Crystal  System  Theory  Remark  Result
N_O defect near the interface between amorphous HfO2 and the amorphous InGa3Zn2O8 beneath it  site in the amorphous InGa3Zn2O8 film, 1.5 Å off interface 1, bonds to 2 gallium and 1 hafnium  DFT-r2SCAN  one site in one model; the glass itself may hold the carrier; a nearby site is lower; a lower state of another sort isn't counted; includes a wider rearrangement of the stack; not converged with the cell's size; an unsure charge correction; the same calculation in HSE06 missed its lab check  (+3/+1) charge transition level above the a-InGa3Zn2O8 VBM 1.63 eV
N_O defect near the interface between amorphous Al2O3 and the amorphous InGa3Zn2O8 beneath it  site in the amorphous InGa3Zn2O8 film, 2.5 Å off interface 1, bonds to 2 gallium and 2 zinc  HISS  one site in one model; a metastable level in HSE06; includes a wider rearrangement of the stack; not converged with the cell's size; an unsure charge correction; the same calculation in HSE06 missed its lab check  (+3/+2) charge transition level above the a-InGa3Zn2O8 VBM 2.47 eV